Task: estimate the PBE+D3(BJ) result for BiSbSe2Te (R3m) (+2% uniaxial strain along [1-100], other dimensions held).
Answer: average nearest-neighbor distance ⟨dNN⟩ 2.946 angstrom, d_min(Sb–first shell) 2.835 angstrom and distance from Sb to its farthest first-shell neighbor 3.000 angstrom

Task: estimate the DFT-r2SCAN result for Cs2O (Pnma) (remark: doubtful).
Answer: average nearest-neighbor distance ⟨dNN⟩ 2.721 angstrom, cell parameter a 6.975 angstrom and d_min(Cs–any atom) 2.702 angstrom

Q: What does PBE+D3(BJ) give for Ti2Cl3I3 (Amm2) (+1% [100] uniaxial strain, lateral dimensions fixed)?
A: The average nearest-neighbor distance ⟨dNN⟩ is 2.549 angstrom, the d_min(Ti–first shell) is 2.418 angstrom and the distance from Ti to its farthest first-shell neighbor is 3.118 angstrom.

Task: estimate the DFT-PBEsol result for LiC (Immm) (under biaxial strain of +2.4% in the (001) plane, other dimensions fixed).
Answer: average nearest-neighbor distance ⟨dNN⟩ 1.744 angstrom, d_min(C–first shell) 1.262 angstrom and distance from C to its farthest first-shell neighbor 1.262 angstrom

Task: estimate the rev-vdW-DF2 result for Mo5Se6Te4 (P3m1) (same cell size and shape as Hf5Se6Te4).
Answer: average nearest-neighbor distance ⟨dNN⟩ 2.682 angstrom and average distance from the Mo site to its 6 nearest neighbors 2.696 angstrom

Q: What does DFT-PBEsol give for Cd2AsCl (P3m1) (+2% [0001] uniaxial strain, lateral dimensions fixed)?
A: The average nearest-neighbor distance ⟨dNN⟩ is 2.610 angstrom, the d_min(Cd–first shell) is 2.542 angstrom and the distance from Cd to its farthest first-shell neighbor is 2.786 angstrom.

Q: What does DFT-PBEsol give for CdZnW2O8 (P2) (same cell size and shape as MgZnW2O8)?
A: The average nearest-neighbor distance ⟨dNN⟩ is 1.871 angstrom and the average distance from the Cd site to its 6 nearest neighbors is 2.182 angstrom.

Q: What does DFT-PBE give for B3 ZnO (under biaxial strain of -1.5% in the (111) plane, other dimensions fixed)?
A: The average nearest-neighbor distance ⟨dNN⟩ is 1.977 angstrom, the d_min(O–first shell) is 1.977 angstrom and the distance from O to its farthest first-shell neighbor is 1.978 angstrom.

Q: What does DFT-PBEsol give for BaMn2Sb2 (I4/mmm) (on the lattice of BaMn2As2)?
A: The average nearest-neighbor distance ⟨dNN⟩ is 2.689 angstrom and the average distance from the Sb site to its 4 nearest neighbors is 2.534 angstrom.

Q: What does DFT-PBEsol give for stannite Cu2MnSnSe4 (same cell size and shape as Cu2HgSnSe4)?
A: The average nearest-neighbor distance ⟨dNN⟩ is 2.471 angstrom and the average distance from the Mn site to its 4 nearest neighbors is 2.527 angstrom.

Q: What does DFT-PBEsol give for La-123 (Ba2LaCu3O7) (+3% [001] uniaxial strain, lateral dimensions fixed)?
A: The average nearest-neighbor distance ⟨dNN⟩ is 2.102 angstrom, the d_min(La–first shell) is 2.504 angstrom and the distance from La to its farthest first-shell neighbor is 2.512 angstrom.

Q: What does DFT-PBEsol give for In2Ga3Sb5 (I-4m2) (+2.4% biaxial strain in the (001) plane, other dimensions held)?
A: The average nearest-neighbor distance ⟨dNN⟩ is 2.747 angstrom, the d_min(Sb–first shell) is 2.711 angstrom and the distance from Sb to its farthest first-shell neighbor is 2.833 angstrom.

Q: What does DFT-PBEsol give for Mg2CrSeO8 (Amm2) (same cell size and shape as Mg2CrWO8)?
A: The average nearest-neighbor distance ⟨dNN⟩ is 1.723 angstrom and the average distance from the Se site to its 4 nearest neighbors is 1.671 angstrom.

Task: estimate the DFT-r2SCAN result for HfWN (Cm) (same cell size and shape as TiWN).
Answer: average nearest-neighbor distance ⟨dNN⟩ 2.060 angstrom and average distance from the Hf site to its 3 nearest neighbors 2.110 angstrom

Q: What does DFT-PBEsol give for AuNiS2 (R-3m) (on the lattice of AuCrS2)?
A: The average nearest-neighbor distance ⟨dNN⟩ is 2.328 angstrom and the average distance from the Ni site to its 6 nearest neighbors is 2.317 angstrom.

Task: estimate the DFT-r2SCAN result for WAl (Cmmm) (same cell size and shape as NbAl).
Answer: average nearest-neighbor distance ⟨dNN⟩ 2.818 angstrom and average distance from the W site to its 12 nearest neighbors 2.875 angstrom

Q: What does DFT-PBEsol give for Cu6AlGe (Pmm2) (same cell size and shape as Cu6AlSn)?
A: The average nearest-neighbor distance ⟨dNN⟩ is 2.606 angstrom and the average distance from the Ge site to its 12 nearest neighbors is 2.636 angstrom.

Task: estimate the DFT-PBE result for SnGeSi2O8 (C2) (under biaxial strain of +2.4% in the (100) plane, other dimensions fixed).
Answer: average nearest-neighbor distance ⟨dNN⟩ 1.675 angstrom, d_min(Si–first shell) 1.636 angstrom and distance from Si to its farthest first-shell neighbor 1.642 angstrom

Q: What does PBE+D3(BJ) give for V2TaMoS8 (P-6m2) (+2.25% biaxial strain in the (0001) plane, other dimensions held)?
A: The average nearest-neighbor distance ⟨dNN⟩ is 2.413 angstrom, the d_min(S–first shell) is 2.382 angstrom and the distance from S to its farthest first-shell neighbor is 2.461 angstrom.

Task: estimate the DFT-PBEsol result for AuAg3In (R3m) (under biaxial strain of +3% in the (0001) plane, other dimensions fixed).
Answer: average nearest-neighbor distance ⟨dNN⟩ 2.899 angstrom, d_min(In–first shell) 3.021 angstrom and distance from In to its farthest first-shell neighbor 3.060 angstrom

Task: estimate the DFT-PBEsol result for HfW3Mo2N6 (P-3m1) (under biaxial strain of +2% in the (0001) plane, other dimensions fixed).
Answer: average nearest-neighbor distance ⟨dNN⟩ 2.201 angstrom, d_min(Hf–first shell) 2.284 angstrom and distance from Hf to its farthest first-shell neighbor 2.284 angstrom

Q: What does DFT-PBEsol give for V3As2Se3 (P-62m) (+3% shear strain between [0001] and [1-100]) (remark: not the ground state)?
A: The average nearest-neighbor distance ⟨dNN⟩ is 2.474 angstrom, the d_min(V–first shell) is 2.416 angstrom and the distance from V to its farthest first-shell neighbor is 2.719 angstrom.

Task: estimate the DFT-PBEsol result for CdSeO3 (Pnma) (under +1.12% shear between [010] and [100]).
Answer: average nearest-neighbor distance ⟨dNN⟩ 1.843 angstrom, d_min(Se–first shell) 1.728 angstrom and distance from Se to its farthest first-shell neighbor 1.742 angstrom

Task: estimate the DFT-PBE result for TaCuAl2 (I4/mmm) (under +1.12% shear between [100] and [001]).
Answer: average nearest-neighbor distance ⟨dNN⟩ 2.696 angstrom, d_min(Cu–first shell) 2.697 angstrom and distance from Cu to its farthest first-shell neighbor 2.891 angstrom

Q: What does DFT-PBE give for Sn2S3Te (Ima2) (under +1.5% shear between [100] and [001])?
A: The average nearest-neighbor distance ⟨dNN⟩ is 2.659 angstrom, the d_min(S–first shell) is 2.596 angstrom and the distance from S to its farthest first-shell neighbor is 2.674 angstrom.

Q: What does DFT-PBE give for Si2GeC (P63mc) (under biaxial strain of +4.5% in the (0001) plane, other dimensions fixed)?
A: The average nearest-neighbor distance ⟨dNN⟩ is 2.099 angstrom, the d_min(Ge–first shell) is 2.337 angstrom and the distance from Ge to its farthest first-shell neighbor is 2.432 angstrom.

Task: estimate the PBE+D3(BJ) result for Ta2WMoSe8 (P3m1) (+1.5% [11-20] uniaxial strain, lateral dimensions fixed).
Answer: average nearest-neighbor distance ⟨dNN⟩ 2.561 angstrom, d_min(Mo–first shell) 2.539 angstrom and distance from Mo to its farthest first-shell neighbor 2.551 angstrom

Task: estimate the PBE+D3(BJ) result for W3MoS8 (P-6m2) (+1.5% shear strain between [1-100] and [0001]).
Answer: average nearest-neighbor distance ⟨dNN⟩ 2.404 angstrom, d_min(W–first shell) 2.406 angstrom and distance from W to its farthest first-shell neighbor 2.408 angstrom

Task: estimate the DFT-PBE result for SrPbCd4O6 (Cmmm) (on the lattice of SrPbMn4O6).
Answer: average nearest-neighbor distance ⟨dNN⟩ 2.120 angstrom and average distance from the Cd site to its 4 nearest neighbors 2.101 angstrom

Q: What does DFT-PBEsol give for MgZnO2 (Pm) (under biaxial strain of +2% in the (010) plane, other dimensions fixed)?
A: The average nearest-neighbor distance ⟨dNN⟩ is 1.995 angstrom, the d_min(Zn–first shell) is 1.993 angstrom and the distance from Zn to its farthest first-shell neighbor is 2.027 angstrom.

Task: estimate the DFT-PBEsol result for zinc blende ZnS (+1.5% [111] uniaxial strain, lateral dimensions fixed).
Answer: average nearest-neighbor distance ⟨dNN⟩ 2.330 angstrom, d_min(Zn–first shell) 2.330 angstrom and distance from Zn to its farthest first-shell neighbor 2.339 angstrom

Task: estimate the DFT-PBE result for Ag2CuSn (Pmm2) (+3% biaxial strain in the (010) plane, other dimensions held).
Answer: average nearest-neighbor distance ⟨dNN⟩ 2.919 angstrom, d_min(Ag–first shell) 2.901 angstrom and distance from Ag to its farthest first-shell neighbor 3.112 angstrom